Computed values

Q: What does r2SCAN give for a Sb-site vacancy (V_Sb) in zinc-blende GaSb [F4̄3m] (charge -1, atom: Ga with 4 Sb at 2.64 to 2.67 Å, 5.2 Å from the defect) (remark: metastable, as the same atoms form a lower defect)?
A: The Bader charge of Ga (ground state) is 0.29 e and the change in the Bader charge of Ga (from the perfect crystal) is -0.02 e.

Q: What does r2SCAN on r2SCAN+rVV10 geometries give for a surface Ga atom (bonded to 3 N, and to O of the adsorbate; level with the adsorbate-free surface's top heavy atom) beside intact adsorbed W(CO)6 on bare GaN(10-10) (coverage 1.01 per nm²) (remark: at best metastable, as a reacted form is lower)?
A: The Bader charge of Ga (ground state) is 1.65 e and the Bader charge of Ga (with the core hole, counting its charge) is 1.95 e.

Task: estimate the r2SCAN on r2SCAN+rVV10 geometries result for a surface Ga atom (bonded to 3 As, and to O of the adsorbate; 0.3 Å below the adsorbate-free surface's top heavy atom) beside the adsorbed product of the step MeOH → OMe* + H* (MeOH dissociates at a bond to H) on bare GaAs(110) surface (surface coverage 0.74 nm⁻²) (remark: the product may have lower forms).
Answer: Bader charge of Ga (ground state) 1.06 e and Bader charge of Ga (with the core hole, counting its charge) 1.09 e

Q: What does r2SCAN give for an In substitutional on Ga paired with a F substitutional on O (In_Ga–F_O) in β-Ga₂O₃ (charge +1, on the Ga site with 6 O at 1.94 to 2.07 Å and the O site with 3 Ga at 1.84 to 1.94 Å, atom: Ga with 3 O at 1.80 to 1.81 Å and 1 F at 1.93 Å, 1.9 Å from the defect)?
A: The Bader charge of Ga (ground state) is 1.94 e and the change in the Bader charge of Ga (from the perfect crystal) is 0.03 e.

Q: What does r2SCAN give for a S substitutional on P (S_P) in 3C-GaP (charge state +1)?
A: The Bader charge of Ga (mean over 3 atoms 2.4 Å from the defect's centre) is 0.86 e, the Bader charge of Ga (one atom 2.5 Å from the defect's centre) is 0.86 e and the Bader charge of P (mean over 12 atoms 3.9 Å from the defect's centre) is -0.79 e.

Task: estimate the r2SCAN on r2SCAN+rVV10 geometries result for a surface Ga atom (bonded to 3 As, and to Cl of the adsorbate; 0.4 Å below the adsorbate-free surface's top heavy atom) beside reacted Si2Cl6 (split into Cl5Si2 (on As) and Cl (on Ga)) on bare In₀.₅Ga₀.₅As(110) surface (surface coverage 0.69 nm⁻²) (remark: the alloy is an ordered stand-in; other products may be lower).
Answer: Bader charge of Ga (ground state) 0.94 e and Bader charge of Ga (with the core hole, counting its charge) 0.94 e